Simulation summary

We ran DFT-LDA on ZnAgMn (space group P4/nmm) and found that its electronic density of states near the Fermi level (within about 0.4 eV) is 0.607 states/eV per atom.